Simulation summary

compound  case  functional  remark  result
a-HfO2 with a surface OH coverage of 6.7 per nm²  tetraisopropoxohafnium adsorbed on a full inhibitor layer of (dimethylamino)trimethylsilane (bound by SiMe3(NMe2) + H* → SiC3H9* + C2H7N; 2.5 per nm²), A = 1.19 nm², P = 10 Pa  transition-state theory on ωB97M-V//r2SCAN+rVV10  not checked against measurements; crowded by its periodic images; one patch of a glass that a learned potential made; with estimated vibrations  log10 of the equilibrium fractional coverage by the intact molecule, ignoring reactions (250 °C) -4.9
a-SiO2 with a surface OH coverage of 4.1 per nm²  reaction Ir(MeCp)(chd) → Ir(MeCp)* + chd (Ir(MeCp)(chd) = (1,3-cyclohexadiene)(methylcyclopentadienyl)iridium), 1.45 nm² of surface per supercell  optB88-vdW//r2SCAN+rVV10  not checked against measurements; one patch of a glass that a learned potential made; the slab has a lower form  reaction energy (from the separated reactants to the separated products) 2.74 eV; reaction energy (from the separated reactants to the separated products, with the surface annealed) 2.31 eV
clean TiN (100) facet  reaction RuCpEt(CO)2 → Ru(C5H5)(CO)2* + Et* (RuCpEt(CO)2 = dicarbonyl(cyclopentadienyl)(ethyl)ruthenium) at a full inhibitor layer of acetic acid (bound by AcOH → C2H3O2* + ½ H2; 5.6 per nm²), A = 1.78 nm², P = 10 Pa  transition-state theory on r2SCAN+rVV10  not checked against measurements; a product has no bond to the surface, and might desorb; an unconfirmed saddle; other bonds change too; the product can fall back, so it assumes a further step that takes 1 s; with estimated vibrations  log10 of the net rate per site in s⁻¹, ignoring competing reactions (150 °C) -33.1; log10 of the net rate per site in s⁻¹, ignoring competing reactions (250 °C) -29.6; log10 of the net rate per site in s⁻¹, ignoring competing reactions (350 °C) -27.2
bare Ru(0001)  reaction Ru(EtCp)2 → C14H17Ru* + H* (by C-H scission; Ru(EtCp)2 = bis(ethylcyclopentadienyl)ruthenium) at a full inhibitor layer of FC6H4NH2 (bound by FC6H4NH2 → C6H5NF* + ½ H2; 2.5 per nm²), less one molecule per cell,, 1.57 nm² cell  r2SCAN+rVV10  -  Bader charge of the reacting C atom at the transition state -0.28 e; Bader charge of the reacting H atom at the transition state -0.02 e
Cu(111) (clean surface)  reaction Co(iPr-amd)2 → C16H33CoN4* + H* (by C-H scission; Co(iPr-amd)2 = bis(N,N'-diisopropylacetamidinato)cobalt), 1.48 nm² of surface per supercell  rev-vdW-DF2//r2SCAN+rVV10  not checked against measurements  reaction energy (from the separated reactants to the adsorbed products) -1.16 eV
(2×1) oxygen-covered W(110) surface (½ ML in threefold sites)  HfCl4 adsorbed on a full inhibitor layer of (dimethylamino)trimethylsilane (bound by SiMe3(NMe2) → SiC3H9* + C2H6N*; 1.2 per nm²), 1.70 nm² of surface per supercell  r2SCAN+rVV10  not checked against measurements  molecular adsorption energy (negative if bound) -1.77 eV